r2SCAN+rVV10 with HSE06 band edges + a polaron self-interaction correction predicts that Sr on Zn's site in MgZnSe2 (space group P-4m2) (an ordered alloy, in the growth that favours it most, with chemical potentials relative to the elements of -4.67 eV for Sr and -1.59 eV for Zn) (remark: not converged with the cell's size; not checked against measurements) has a formation energy with Fermi level at valence band top (charge +1) of 1.26 eV.

r2SCAN with HSE06 band edges gives an yttrium atom occupying a silicon lattice site (YSi) in beta-Si3N4 (under the most favourable growth conditions for the dopant, Δμ_Y = -3.21 eV and Δμ_Si = -1.6 eV relative to the elemental phases) (remark: not converged with the cell's size; an unsure finite-size correction; not checked against measurements) a formation energy with Fermi level at valence band top (charge -3) of 17.62 eV.

r2SCAN+rVV10 with HSE06 band edges + a polaron self-interaction correction predicts that the phosphorus interstitial (P_{i}) in magnesium cadmium telluride Mg3CdTe4 (space group P-43m) (ordered alloy, at the chemical-potential limit that minimizes the defect formation energy, μ_P = -0.01 eV referenced to the element) (remark: a lower state may be missing; not checked against measurements) has a formation energy with Fermi level at valence band top (charge 0) of 2.42 eV and a formation energy with Fermi level in mid gap of 2.42 eV.

r2SCAN+rVV10 with HSE06 band edges gives a bromine atom occupying a selenium lattice site (BrSe) in Ge4SeS3 (space group P-1) (atomically ordered alloy, growth limit most favourable to defect formation, bromine and selenium chemical potentials of -1.08 and -0.48 eV, respectively, measured from the elements) (remark: not checked against measurements) a formation energy with Fermi level at valence band top (charge +1) of 0.22 eV, a formation energy with Fermi level at valence band top (charge 0) of 1.80 eV and a formation energy with Fermi level in mid gap of 1.03 eV.

r2SCAN with HSE06 band edges predicts that the potassium interstitial (K_{i}) in Al7BN8 (space group Cm) (ordered alloy, at the chemical-potential limit that minimizes the defect formation energy, μ_K = 0 eV referenced to the element) (remark: a lower state may be missing; the guest may have taken a host atom's site; not checked against measurements) has a formation energy with Fermi level at valence band top (charge 0) of 6.55 eV.

r2SCAN+rVV10 with HSE06 band edges gives interstitial W in Bi3SbTe6 (space group R-3m) (an ordered alloy, in the growth that favours it most, with chemical potentials relative to the elements of 0 eV for W) (remark: a lower state may be missing; not checked against measurements) a formation energy with Fermi level at valence band top (charge 0) of 3.38 eV, a formation energy with Fermi level at valence band top (charge -4) of 6.50 eV and a formation energy with Fermi level in mid gap of 2.90 eV.

r2SCAN+rVV10 with HSE06 band edges gives a platinum atom occupying a lead lattice site (PtPb) in B1 PbSe (under the most favourable growth conditions for the dopant, Δμ_Pt = -0.2 eV and Δμ_Pb = -0.77 eV relative to the elemental phases) (remark: not checked against measurements) a formation energy with Fermi level at valence band top (charge 0) of 1.78 eV and a formation energy with Fermi level in mid gap of 1.78 eV.

r2SCAN with HSE06 band edges gives Pt on Dy's site in Dy2O3 (space group Ia-3) (on the 24d site with 6 O neighbours at a mean 2.28 Å, in the growth that favours it most, with chemical potentials relative to the elements of 0 eV for Pt and -7.46 eV for Dy) (remark: the guest's 4f shell is frozen; not checked against measurements) a formation energy with Fermi level at valence band top (charge -3) of 12.56 eV and a formation energy with Fermi level in mid gap of 2.27 eV.

r2SCAN with HSE06 band edges gives an indium atom occupying a magnesium lattice site (InMg) in magnesium zinc oxide MgZnO2 (space group Pmc21) (atomically ordered alloy, growth limit most favourable to defect formation, indium and magnesium chemical potentials of -0.02 and -2.87 eV, respectively, measured from the elements) (remark: the host itself is unstable; the chemical potentials are unsure; not checked against measurements) a formation energy with Fermi level at valence band top (charge +1) of -2.75 eV, a formation energy with Fermi level at valence band top (charge -1) of 5.19 eV and a formation energy with Fermi level in mid gap of -0.82 eV.

r2SCAN with HSE06 band edges gives an erbium atom occupying an aluminum lattice site (ErAl) in yttrium aluminum nitride YAl3N4 (space group Cm) (ordered alloy, 2a site coordinated by 4 N at an average distance of 1.96 Å, Δμ_Er = 0 eV and Δμ_Al = 0 eV relative to the elemental phases) (remark: the guest's 4f shell is frozen; not checked against measurements) a formation energy with Fermi level at valence band top (charge 0) of -0.41 eV, a formation energy with Fermi level at valence band top (charge -1) of 3.81 eV and a formation energy with Fermi level in mid gap of -0.41 eV.

r2SCAN with HSE06 band edges gives Er on Sr's site in Aurivillius-phase SrBi2Ta2O9 (space group Cmc21) (in the growth that favours it most, with chemical potentials relative to the elements of -6.69 eV for Er and -5.08 eV for Sr) (remark: the guest's 4f shell is frozen; not checked against measurements) a formation energy with Fermi level at valence band top (charge +1) of -2.24 eV and a formation energy with Fermi level in mid gap of -0.35 eV.

r2SCAN with HSE06 band edges + a hydrogenic model with r2SCAN's band mass predicts that a sulfur atom occupying an arsenic lattice site (SAs) in gallium aluminum arsenide Ga7AlAs8 (space group F-43m) (ordered alloy, 16e site, 1 Al + 3 Ga neighbours at a mean 2.45 Å, most favourable growth conditions, Δμ_S = -1.84 eV and Δμ_As = -0.9 eV relative to the elements) (remark: not checked against measurements) has a formation energy with Fermi level at valence band top (charge 0) of 1.44 eV.

DFT-HSE06 predicts that interstitial Au in beta-Ga2O3 (space group C2/m) (with the pure elements as reservoirs) (remark: a lower state may be missing; not checked against measurements) has a formation energy with Fermi level at valence band top (charge +3) of -0.20 eV.

r2SCAN with HSE06 band edges + a hydrogenic model with r2SCAN's band mass predicts that the sodium interstitial (Na_{i}) in zinc-blende ZnS (space group F-43m) (under the most favourable growth conditions for the dopant, Δμ_Na = -1.02 eV relative to the elemental phase) (remark: a lower state may be missing; not checked against measurements) has a formation energy with Fermi level at valence band top (charge 0) of 2.98 eV.

DFT-HSE06 gives a phosphorus atom occupying an oxygen lattice site (PO) in cubic Sc2O3 (space group Ia-3) (μi = μi(pure element) for every species) (remark: an unsure finite-size correction; not checked against measurements) a formation energy with Fermi level at valence band top (charge +7) of -9.14 eV.

r2SCAN+rVV10 with HSE06 band edges predicts that the cobalt interstitial (Co_{i}) in γ-InSe (under the most favourable growth conditions for the dopant, Δμ_Co = 0 eV relative to the elemental phase) (remark: a lower state may be missing; not checked against measurements) has a formation energy with Fermi level at valence band top (charge +2) of 0.89 eV, a formation energy with Fermi level at valence band top (charge +1) of 0.91 eV, a formation energy with Fermi level at valence band top (charge 0) of 1.78 eV, a formation energy with Fermi level at valence band top (charge -1) of 3.02 eV and a formation energy with Fermi level in mid gap of 1.49 eV.

r2SCAN+rVV10 with HSE06 band edges predicts that Be on Cd's site in zinc-blende CdTe (space group F-43m) (in the growth that favours it most, with chemical potentials relative to the elements of -0.92 eV for Be and -1.03 eV for Cd) (remark: not checked against measurements) has a formation energy with Fermi level at valence band top (charge 0) of 0.32 eV and a formation energy with Fermi level in mid gap of 0.32 eV.

r2SCAN+rVV10 with HSE06 band edges predicts that Ce on Ge's site in α-GeSe (space group Pnma) (with chemical potentials relative to the elements of 0 eV for Ce and 0 eV for Ge) (remark: not converged with the cell's size; not checked against measurements) has a formation energy with Fermi level at valence band top (charge +2) of -4.50 eV, a formation energy with Fermi level at valence band top (charge +1) of -4.70 eV and a formation energy with Fermi level in mid gap of -4.02 eV.

r2SCAN with HSE06 band edges predicts that a gold atom occupying a tantalum lattice site (AuTa) in tantalum nitride Ta3N5 (space group Cmcm) (8f site, CN = 6 (N), mean bond length 2.09 Å, elemental-referenced Δμ_Au = 0 eV and Δμ_Ta = -1.68 eV) (remark: not checked against measurements) has a formation energy with Fermi level at valence band top (charge 0) of 7.75 eV, a formation energy with Fermi level at valence band top (charge -1) of 9.17 eV, a formation energy with Fermi level at valence band top (charge -2) of 10.37 eV, a formation energy with Fermi level at valence band top (charge -3) of 11.97 eV, a formation energy with Fermi level at valence band top (charge -4) of 13.38 eV and a formation energy with Fermi level in mid gap of 7.75 eV.

r2SCAN with HSE06 band edges gives a germanium atom occupying an aluminum lattice site (GeAl) in rhombohedral LaAlO3 (for atomic reservoirs at Δμ(Ge) = 0 eV and Δμ(Al) = 0 eV, zero being the pure element) (remark: not checked against measurements) a formation energy with Fermi level at valence band top (charge +1) of 1.33 eV, a formation energy with Fermi level at valence band top (charge -1) of 12.18 eV and a formation energy with Fermi level in mid gap of 3.99 eV.

r2SCAN with HSE06 band edges gives the potassium interstitial (K_{i}) in gallium aluminum phosphide GaAl3P4 (space group P-43m) (ordered alloy, at the chemical-potential limit that minimizes the defect formation energy, μ_K = -0.66 eV referenced to the element) (remark: a lower state may be missing; not checked against measurements) a formation energy with Fermi level at valence band top (charge +1) of 2.93 eV and a formation energy with Fermi level in mid gap of 4.08 eV.

DFT-HSE06 gives the chlorine interstitial (Cl_{i}) in orthorhombic Sb2Se3 (space group Pnma) (μi = μi(pure element) for every species) (remark: a lower state may be missing; not checked against measurements) a formation energy with Fermi level at valence band top (charge -1) of 1.04 eV.

r2SCAN+rVV10 with HSE06 band edges predicts that a gadolinium atom occupying a lead lattice site (GdPb) in B1 PbS (under the most favourable growth conditions for the dopant, Δμ_Gd = -4.04 eV and Δμ_Pb = 0 eV relative to the elemental phases) (remark: the guest's 4f shell is frozen; not checked against measurements) has a formation energy with Fermi level at valence band top (charge +1) of -0.59 eV and a formation energy with Fermi level in mid gap of -0.18 eV.

r2SCAN with HSE06 band edges predicts that Na on Ge's site in zinc-blende GeSi (space group F-43m) (in the growth that favours it most, with chemical potentials relative to the elements of -0.42 eV for Na and 0 eV for Ge) (remark: not checked against measurements) has a formation energy with Fermi level at valence band top (charge +1) of 4.13 eV, a formation energy with Fermi level at valence band top (charge 0) of 4.40 eV, a formation energy with Fermi level at valence band top (charge -2) of 5.76 eV, a formation energy with Fermi level at valence band top (charge -3) of 6.97 eV and a formation energy with Fermi level in mid gap of 4.40 eV.

DFT-HSE06 predicts that a palladium atom occupying a gallium lattice site (PdGa) in gallium aluminum nitride GaAl7N8 (space group Cm) (chemically ordered alloy, elemental reservoirs (Δμi = 0 for all species)) (remark: a hybrid suits this metal reservoir poorly; not checked against measurements) has a formation energy with Fermi level at valence band top (charge -2) of 11.37 eV and a formation energy with Fermi level at valence band top (charge -3) of 15.71 eV.

r2SCAN+rVV10 with HSE06 band edges gives a bismuth atom occupying a phosphorus lattice site (BiP) in In4AsP3 (space group P-43m) (atomically ordered alloy, growth limit most favourable to defect formation, bismuth and phosphorus chemical potentials of 0 and -0.62 eV, respectively, measured from the elements) (remark: not checked against measurements) a formation energy with Fermi level at valence band top (charge 0) of 0.49 eV and a formation energy with Fermi level in mid gap of 0.49 eV.

r2SCAN with HSE06 band edges gives a zinc atom occupying a titanium lattice site (ZnTi) in rutile TiO2 (under the most favourable growth conditions for the dopant, Δμ_Zn = -2.35 eV and Δμ_Ti = -7.76 eV relative to the elemental phases) (remark: not checked against measurements) a formation energy with Fermi level at valence band top (charge 0) of 3.48 eV.

r2SCAN+rVV10 with HSE06 band edges gives the palladium interstitial (Pd_{i}) in 3R-MoS2 (under the most favourable growth conditions for the dopant, Δμ_Pd = -0.01 eV relative to the elemental phase) (remark: not converged with the cell's size; a lower state may be missing; not checked against measurements) a formation energy with Fermi level at valence band top (charge +1) of 1.34 eV.

DFT-HSE06 predicts that the zinc interstitial (Zn_{i}) in C (space group Fd-3m) (μi = μi(pure element) for every species) (remark: a lower state may be missing; not converged with the cell's size; not checked against measurements) has a formation energy with Fermi level at valence band top (charge -1) of 21.64 eV.

r2SCAN with HSE06 band edges predicts that the chlorine interstitial (Cl_{i}) in Zn4SeS3 (space group P-43m) (ordered alloy, at the chemical-potential limit that minimizes the defect formation energy, μ_Cl = -1.22 eV referenced to the element) (remark: a lower state may be missing; not checked against measurements) has a formation energy with Fermi level at valence band top (charge 0) of 3.48 eV and a formation energy with Fermi level at valence band top (charge -1) of 4.87 eV.

r2SCAN+rVV10 with HSE06 band edges gives a vanadium atom occupying a cadmium lattice site in wurtzite CdS (space group P63mc) (under the most favourable growth conditions for the dopant, Δμ_V = -1.59 eV and Δμ_Cd = -0.47 eV relative to the elemental phases) (remark: not checked against measurements) a formation energy with Fermi level at valence band top (charge +2) of -0.72 eV, a formation energy with Fermi level at valence band top (charge +1) of -0.57 eV, a formation energy with Fermi level at valence band top (charge 0) of 1.35 eV and a formation energy with Fermi level in mid gap of 0.55 eV.

r2SCAN+rVV10 with HSE06 band edges gives an indium atom occupying a bismuth lattice site (InBi) in alpha-Bi2Se3 (under the most favourable growth conditions for the dopant, Δμ_In = -0.58 eV and Δμ_Bi = 0 eV relative to the elemental phases) (remark: not checked against measurements) a formation energy with Fermi level at valence band top (charge 0) of 0.11 eV and a formation energy with Fermi level in mid gap of 0.11 eV.